First-principles data

| Compound | Space group | System | Functional | Remark | ΔE$_{f}$ [eV] |
|---|---|---|---|---|---|
| ReSeTe | - | neutral Se vacancy (VSe) (site 1 of 2) in a sheet, 36-atom cell, from the pure elements | r²SCAN | - | 3.5 |
| Ca2Cu3Ga | P63/mmc | neutral Ca vacancy, 36-atom cell, from the pure elements | r²SCAN | - | 1.1 |
| TaSn$_{3}$S$_{4}$Se$_{4}$ | P2/m | neutral Se vacancy (VSe) (next to 3 Sn), 24-atom cell, from the pure elements | r2SCAN+D3(BJ) | - | 2.0 |
| CsKCdSn | Amm2 | neutral Cd-on-Sn antisite (CdSn) (site 2 of 2), 32-atom cell, from the pure elements | PBEsol | - | 1.2 |
| MgTa$_{4}$Rh$_{5}$ | P4/mmm | neutral Rh-on-Mg antisite (RhMg), 40-atom cell, from the pure elements | PET-MAD-S 1.6 (machine-learned potential) | - | 1.2 |
| SnGeSiO6 | P312 | neutral O interstitial, 27-atom cell, from the pure elements | MACE-MPA-0+D3(BJ) (machine-learned potential) | - | 3.8 |
| Mg$_{2}$RhIn$_{3}$ | Pmma | neutral Mg vacancy (VMg) (10-fold site), 24-atom cell, from the pure elements | r²SCAN | - | 1.2 |
| Nb4SiC2 | Cmcm | neutral Nb vacancy (16-fold site), 42-atom cell, from the pure elements | PBEsol | - | 3.2 |
| Rb$_{2}$LiRhH$_{6}$ | P$\bar{3}$m1 | neutral Rh vacancy (VRh), 60-atom cell, from the pure elements | LDA | doubtful: it includes the strain energy of another functional's geometry | 9.3 |
| ordered Mg$_{0.5}$Zn$_{0.5}$S$_{0.75}$Te$_{0.25}$ | P3m1 | neutral Mg vacancy (VMg) (next to 1 S and 3 Te), 32-atom cell, from the pure elements | MS-B86bl | doubtful: it includes the strain energy of another functional's geometry | 2.1 |
| ordered TiIrCoGa$_{0.5}$Al$_{0.5}$ | P$\bar{4}$m2 | neutral Co-on-Ti antisite (CoTi) (site 1 of 2), 32-atom cell, from the pure elements | PET-OMat-S (machine-learned potential) | - | 2.2 |
| Zn2GeSiN4 | Pm | neutral Zn vacancy (3-fold site), 32-atom cell, from the pure elements | PET-OMat-S (machine-learned potential) | - | 3.9 |
| LuHCl | - | neutral H vacancy (VH) in a sheet, 24-atom cell, from the pure elements | r2SCAN+SOC | - | 0.8 |
| In$_{6}$P$_{5}$As | Pm | neutral P vacancy (VP) (site 5 of 5), 24-atom cell, from the pure elements | r²SCAN | - | 2.8 |
| Hf3ZrIn3 | P63/m | neutral B interstitial, 28-atom cell, from the pure elements | r2SCAN+SOC | doubtful: it includes the strain energy of another functional's geometry | -1.4 |
| Ti$_{4}$WAl$_{2}$C$_{3}$ | R3m | neutral W vacancy (VW), 40-atom cell, from the pure elements | SevenNet-l3i5 (machine-learned potential) | - | 2.0 |
| SrScAs | P4/nmm | neutral Sc-on-As antisite (ScAs), 48-atom cell, from the pure elements | r2SCAN+rVV10 | - | 5.4 |
| Ta$_{5}$GaB$_{2}$ | Fmmm | neutral Ga-on-Ta antisite (GaTa) (3-fold site), 32-atom cell, from the pure elements | PET-MAD-S 1.6 (machine-learned potential) | - | 2.1 |
| Ag₂RhCl₆ | #148 | point defect Rh_Ag⁰, 36-site supercell, all Δμ = 0 relative to the elemental phases | rVV10 | - | -0.7 |
| LuAlSi | Cmcm | neutral Al vacancy (VAl), 36-atom cell, from the pure elements | r²SCAN | - | 1.7 |
| Ga$_{4}$N$_{3}$As | Pm | neutral Ga vacancy (VGa) (site 7 of 8), 32-atom cell, from the pure elements | HSE06 | doubtful: it includes the strain energy of another functional's geometry | 1.8 |
| YRhPtSi$_{2}$ | P4/nmm | neutral Pt-on-Y antisite (PtY), 40-atom cell, from the pure elements | r2SCAN+SOC | - | 4.1 |
| Ru$_{2}$CoAl$_{3}$ | P4/mmm | neutral Ru vacancy (VRu), 24-atom cell, from the pure elements | LDA | - | 1.4 |
| Hf2ZrTiSi8 | C222 | neutral Hf vacancy, 24-atom cell, from the pure elements | PET-OMat-S (machine-learned potential) | - | 3.7 |
| Sr$_{3}$Ag$_{8}$In$_{3}$ | C2/m | neutral In-on-Ag antisite (InAg) (6-fold site), 28-atom cell, from the pure elements | HSE06 | doubtful: it includes the strain energy of another functional's geometry | -0.3 |
| In3GaP4 | R3m | neutral P vacancy (site 3 of 8), 48-atom cell, from the pure elements | HSE06 | doubtful: it includes the strain energy of another functional's geometry | 2.9 |
| Ti6N | P-31m | neutral Ti vacancy, 28-atom cell, N-rich | r²SCAN | - | 2.5 |
| YCrPt6 | P4/mmm | neutral Y-on-Pt antisite (next to 8 Pt and 4 Y), 32-atom cell, from the pure elements | MACE-MPA-0 (machine-learned potential) | - | 0.9 |
| FeIr$_{6}$Pt | P4/mmm | neutral Ir vacancy (VIr) (next to 8 Ir and 4 Pt), 32-atom cell, from the pure elements | PBEsol | - | 1.2 |
| ordered In$_{0.25}$Al$_{0.75}$As | I2$_{1}$2$_{1}$2$_{1}$ | neutral interstitial Li atom (Li$_{i}$), 32-atom cell, from the pure elements | PBEsol+D3(BJ) | doubtful: it includes the strain energy of another functional's geometry | 0.1 |
| ordered YSc$_{1.5}$In$_{0.5}$N$_{3}$ | Pm | neutral In-on-Sc antisite (InSc) (site 2 of 3), 24-atom cell, from the pure elements | r²SCAN | - | 4.4 |
| Y$_{5}$InSe$_{4}$ | I4/m | neutral Y self-interstitial (Y$_{i}$), 30-atom cell, from the pure elements | r2SCAN-L | doubtful: it includes the strain energy of another functional's geometry | 4.7 |